Calculated properties

formula, symmetry, system, theory, remark, result
reaction CHCHCHCHC* + O* → CCHCHCHC* + OH* on the Ir(111) surface, -, -, r2SCAN+rVV10//rev-vdW-DF2, the same calculation in rev-vdW-DF2 missed its lab check; a much lower path may exist, activation barrier from the separately adsorbed reactants 1.63 eV
amorphous In-Ga-Zn oxide (In:Ga:Zn = 4:2:3), -, "In atom (bonded to 5 O at 2.10 to 2.16 Å), defect-free, quenched sample 6", LAK on r2SCAN geometries, "such values missed their lab check, which had only other elements; a learned potential made the glass; the sign means little, as η is near 1", quadrupole coupling C_Q of ¹¹⁵In -114 MHz
gas-phase dissociative electron attachment e⁻ + InMe(NCO) → InMe + NCO⁻, -, -, CCSD(T)//ωB97X-D3(BJ), not checked against measurements, thermochemical threshold energy at 0 K -1.01 eV
isolated Cu adatom at an Sb-alloyed A-type step edge on Cu(111) (Sb in alternate edge sites), -, -, transition-state theory on RPBE with r2SCAN+rVV10's prefactor, "the same calculation in r2SCAN+rVV10 missed its lab check on barriers; the adatom is metastable, as it's lower once it enters or rearranges the surface; the added element's arrangement is assumed", rate per path of hopping along the step's foot (25 °C) 1.7e+09 s⁻¹; rate per path of hopping along the step's foot (100 °C) 7.7e+09 s⁻¹; rate per path of hopping along the step's foot (250 °C) 4.3e+10 s⁻¹; rate per path of hopping along the step's foot (400 °C) 1.1e+11 s⁻¹
free pair of neutral hafnium and lead atoms, -, "lowest electronic state found, unrestricted calculation", scalar-relativistic CCSD(T), unlike r2SCAN's, net number of unpaired spins (1.2 Å apart) 2; net number of unpaired spins (1.5 Å apart) 0.00
slab of Si(111) whose top-layer atoms are each capped with one H, -, "etch step (*Si)GeH2F + H2O(g) → *SiH + GeH2F(OH)(g) (H2O breaking the last Ge-Si back bond), cell area 1.15 nm²", HSE06-D3(BJ)//r2SCAN+rVV10, r2SCAN+rVV10 missed its lab check on barriers, activation barrier (from the adsorbed state) 1.73 eV; transition-state energy (relative to the separated reactants) 1.46 eV; reverse barrier (from the adsorbed products) 1.39 eV
electron-impact ion-pair formation from gas-phase GeF(NH2) yielding GeF⁺ and NH2⁻, -, -, B2GP-PLYP-D3(BJ)//ωB97X-D3(BJ), not checked against measurements, thermochemical threshold energy at 0 K 10.70 eV
amorphous 2:1:2 indium-gallium-zinc oxide, -, "Zn atom (bonded to 4 O; 3.68 Å from the defect) at an O vacancy (charge 0; the missing O was bonded to 1 In, 1 Ga and 1 Zn; nearest metals Ga at 1.5 Å, Zn at 1.6 Å, In at 2.2 Å, Zn at 3.3 Å and Zn at 3.4 Å)", r2SCAN, not checked against measurements; a learned potential made the glass; with the core hole its sign may differ, initial-state Zn 1s binding-energy shift (relative to its element's mean in the defect-free film) -0.16 eV; initial-state Zn 1s binding-energy shift (relative to the same atom without the defect) 0.03 eV
gaseous HNsBu2, -, name: di-sec-butylamine, ωB97X-D3(BJ), -, Hirshfeld charge on each CH3 group -0.01 e; Hirshfeld charge on each CH2 group 0.00 e; least positive Hirshfeld charge on one CH group 0.03 e; most positive Hirshfeld charge on one CH group 0.05 e; Hirshfeld charge on the NH group -0.09 e
the reaction SiCl2* → SiCl* + Cl* on Mo(111), -, -, rev-vdW-DF2, not checked against measurements, reaction energy (each species adsorbed separately) -1.22 eV
o-hafnia, "Pca21, no. 29", "Si incorporated on the Hf sublattice adjacent to H in an interstitial position, charge -1, C1 symmetry, local vibrational mode: the highest of 6, mainly a stretch of Si-H", r2SCAN, -, share of the mode's kinetic energy (on the defect's H) 0.97; share of the mode's kinetic energy (on the defect's Si) 0.03
CH3CCH adsorbed on Ni-terminated δ-Ni2Si(100) (axes b < a < c), -, -, detailed balance with unit sticking on optB88-vdW//rev-vdW-DF2, the same calculation in rev-vdW-DF2 missed its lab check on binding energies, log10 of the desorption rate constant in s⁻¹ (200 °C) -2.1; log10 of the desorption rate constant in s⁻¹ (300 °C) 1.2; log10 of the desorption rate constant in s⁻¹ (400 °C) 3.5
C interstitial at the asymmetric Σ27 (1 -4 1)/(-11 -4 5) grain boundary in fcc Rh (35.4° misorientation), -, "position 16 in the MLIP stability order of 129 sites (most stable = 1), coverage of 1.09 solute atoms per nm²", PBEsol + Landauer transport, the same calculation in r2SCAN missed its lab check on pure metals' clean boundaries, specific resistance added to the clean boundary's 0.023 fΩ m²; specific resistance 0.478 fΩ m²; mean electron reflection probability (incident from the (1 -4 1) grain) 53.0 %; mean electron reflection probability (incident from the (-11 -4 5) grain) 52.6 %; Landauer conductance per area 1.103 ×10¹⁵ S/m²
orthorhombic Rh2Si (101) surface, "Pnma, no. 62", "outer planes as cut: Si/Rh/Rh/Rh at depths of 0.0/0.2/0.5/0.7 Å, number 2 by rising energy of 2 such terminations, which differ deeper down, axes: 5.5 × 3.9 × 7.4 Å", r2SCAN+rVV10//rev-vdW-DF2, not checked against measurements, surface energy 2.62 J/m2
Si–N bond scission by N(CH3)4⁺/OH⁻ in water for the Si(NH2)2(OH)-NHSiH3 cluster model of silicon nitride, -, "3 extra explicit H2O, [preassociated etchant] = 1 M, associative mechanism", r2SCAN-D4/SMD//B3LYP-D4, this method missed its lab check; ωB97M-V's Si-N barriers are far below those from measured etch rates, "Gibbs energy barrier at 25 °C (largest rise from the reactants or any minimum reached first) 62.2 kJ/mol; log10 of the Eyring rate per bond in s⁻¹ (25 °C, 1 mol/L of preassociated etchant) 1.9"
amorphous In-Ga oxide (In:Ga = 1:1), -, "O atom (bonded to 3 In; to 3 In and 1 Ga without the defect; 3.36 Å from the defect) at an O vacancy (charge 0; the missing O was bonded to 1 In and 2 Ga; nearest metals Ga at 1.7 Å, Ga at 1.7 Å, In at 2.5 Å, In at 2.9 Å and Ga at 3.2 Å)", r2SCAN, not checked against measurements; a learned potential made the glass; with the core hole its sign may differ, initial-state O 1s binding-energy shift (relative to its element's mean in the defect-free film) -0.56 eV; initial-state O 1s binding-energy shift (relative to the same atom without the defect) -0.25 eV
solid Zn(C11H25NPSe)2 (C11H25NPSe has SMILES CC(C)N=P([Se-])(C(C)(C)C)C(C)(C)C), -, "molecular crystal, space group P21", r2SCAN-D4//rev-vdW-DF2, "the same calculation in rev-vdW-DF2 missed its lab check on differences between like compounds; melting and decomposition are ignored; this method overstates metal-organics' vapor pressures, on average over tenfold", log10 of the vapor pressure in Pa (25 °C) -5.6; log10 of the vapor pressure in Pa (200 °C) 2.7; log10 of the vapor pressure in Pa (250 °C) 4.1; log10 of the vapor pressure in Pa (300 °C) 5.2; sublimation temperature at a vapor pressure of 1 Torr 454 K
product complex of the gas-phase ligand exchange Sn(N(CH3)2)4 + AlH3 → SnH(N(CH3)2)3 + AlH2(N(CH3)2), -, multiplicity = 1, ωB97X-D3(BJ), -, entropy at 298 K and 1 bar relative to the separated reactants -175.7 J/(mol K); N-Al distance (additional bond between the two reactants) 1.95 Å; N-Al Mayer bond order (additional bond between the two reactants) 0.63; total Hirshfeld charge on the first reactant's atoms 0.11 e
quartz (silica), "P3221, no. 154", "Hg incorporated on the Si sublattice, spin-polarized, total moment 1 μB at charge state +1 and 0 μB at charge state 0", r2SCAN, it has rearranged away from the named sites; the same atoms are lower as another defect; such values missed their lab check, "effective phonon energy (charge +1, along the +1/0 configuration coordinate) 26 meV; relaxation energy (charge 0, from the geometry of charge +1) 0.72 eV; Huang Rhys factor (charge 0, from the geometry of charge +1) 15; effective phonon energy (charge 0, along the +1/0 configuration coordinate) 31 meV; emission width at 0 K (electron capture at charge +1) 0.55 eV"
WSe2/MoSe2/WSe2 van der Waals heterostructure with the bottom-to-top stacking sequence AbA/BcB/CbC, -, "registry given bottom first, anions in caps, strained to a shared lattice constant a", rev-vdW-DF2 with spin-orbit coupling, not checked against measurements, valence band maximum relative to the vacuum above (at K) -5.093 eV; share of the valence band maximum on layer 1 from the bottom 0.00 %; share of the valence band maximum on layer 2 from the bottom 2 %; share of the valence band maximum on layer 3 from the bottom 98 %; conduction band minimum relative to the vacuum above (at 0.56 of the way from Γ to K) -4.142 eV; share of the conduction band minimum on layer 1 from the bottom 30 %
amorphous In-Ga-Zn oxide (In:Ga:Zn = 4:1:1), -, "O atom (bonded to 2 In and 2 Ga; 3.35 Å from the defect) at an O vacancy (charge +2; the missing O was bonded to 2 In and 2 Ga; nearest metals Ga at 2.2 Å, In at 2.3 Å, In at 2.5 Å, Ga at 2.8 Å and Zn at 3.3 Å)", r2SCAN, such values missed their lab check; a learned potential made the glass; includes a lasting rearrangement of the glass, quadrupole coupling C_Q of ¹⁷O 3.87 MHz; field-gradient asymmetry η 0.56
hydrogenated a-SiCN containing 39 atom % H (Si36N22C28H54 supercell), -, "reaction Si-N + HCl → Si-Cl + H-N of one molecule with one Si-N bond, lowest obtained in a survey of bonds of the same type", rev-vdW-DF2 on r2SCAN+rVV10 geometries, the same calculation in r2SCAN+rVV10 missed its lab check on reaction energies; the glass is a bond-switching model, "reaction energy (from the free gas and the empty glass, negative if favourable) -1.45 eV"
cubic NiSi2 (nickel disilicide), "Fm-3m, no. 225", "(331) surface plane, outer planes as cut: Ni/Si/Si/Ni at depths of 0.0/0.3/0.9/1.2 Å", r2SCAN+rVV10//rev-vdW-DF2, not checked against measurements, surface energy (at mid-range chemical potentials) 1.80 J/m2
a-InGaZnO4 at a low density of 4.75 g/cm³, -, "In atom (bonded to 5 O at 2.09 to 2.21 Å), quenched, defect-free, sample ID 3", r2SCAN, "such values missed their lab check, which had only other elements; a learned potential made the glass", quadrupole coupling C_Q of ¹¹⁵In 172 MHz; field-gradient asymmetry η 0.52
gas-phase dissociative ionization e⁻ + PhEt → C8H9 (SMILES C[CH]c1ccccc1) + H⁺ + 2 e⁻, -, parent molecule: ethylbenzene, PBE0-D3(BJ)//ωB97X-D3(BJ), -, thermochemical threshold energy at 0 K 17.15 eV
β-silicon nitride, "P63/m, no. 176", "O incorporated on the N sublattice adjacent to a N vacancy, charge +1, spin 1/2, on the N site with 3 Si at a mean 1.73 Å and the N site with 3 Si at a mean 1.74 Å, about Cs symmetry, nucleus: Si with 3 N at 1.72 to 1.75 Å, 2.71 Å from the atom with the most spin", DD-PBE0 on HSE06 geometries, this charge is never the stable one; the isotropic part lacks core polarization, isotropic ²⁹Si hyperfine coupling a -243 MHz; axial ²⁹Si hyperfine coupling b (A∥ = a + 2b) -19.0 MHz
cubic Hf2Pd, "Fd-3m, no. 227", after r2SCAN structural relaxation, r2SCAN + Boltzmann transport with a constant mean free path, "this method missed its lab check; it has a gap, or nearly one, in some functional, so may be no metal", apparent carrier density from the size of the mean Hall coefficient at 295 K 1.36 ×10²² cm⁻³; Hall mobility at 295 K per nm of mean free path 2.00 cm²/(V s)
amorphous GaZnO_x (Ga/Zn = 1/2), -, "Ga atom (bonded to 4 O; 2.05 Å from the defect) at an O vacancy (charge +2; the missing O was bonded to 2 Ga and 2 Zn; nearest metals Ga at 2.1 Å, Zn at 2.4 Å, Zn at 2.8 Å, Ga at 3.0 Å and Zn at 3.4 Å)", HSE06 on r2SCAN geometries, such values missed their lab check; a learned potential made the glass; includes a lasting rearrangement of the glass, quadrupole coupling C_Q of ⁷¹Ga 16.3 MHz
fragmentation of gaseous MoOCl(NH2)⁺ to MoCl(NH2)⁺ and a neutral O atom, -, -, ωB97M-V//ωB97X-D3(BJ), not checked against measurements, dissociation energy at 0 K 5.93 eV
Mg in place of Li at the 180° domain wall on (11-20) in R3c LiNbO3, -, "the Y wall, charge +1, defect at (0.25, 0.25, 0.25) of the non-polar parent's rhombohedral cell, one defect per 82 Å² of wall", r2SCAN+rVV10, "not checked against measurements; uncorrected for its images' field, which can attract the wall", barrier for the wall to step through the defect (easier direction) 0.491 eV; barrier for the wall to step through the defect (harder direction) 0.538 eV; highest overall climb for the wall to pass the defect (easier direction) 0.597 eV; highest overall climb for the wall to pass the defect (harder direction) 0.600 eV
amorphous Al2O3 with 7.2 OH per nm², -, "SiH2Cl2 adsorbed, 1.11 nm² cell, gas at 10 Pa", transition-state theory on rev-vdW-DF2//r2SCAN+rVV10, not checked against measurements; includes a surface proton's move; one patch of a glass that a learned potential made; the slab has a lower form, "log10 of the equilibrium fractional coverage by the intact molecule, ignoring reactions (250 °C) -5.5"
orthorhombic Al6Re, "Cmcm, no. 63", "Re-on-Al antisite, Al at the 8f position", RPBE + defect scattering theory, "not checked against measurements; only the initial slope, as a whole at.% may add far less", residual resistivity in the dilute limit (averaged over directions) 102 μΩ cm per at.%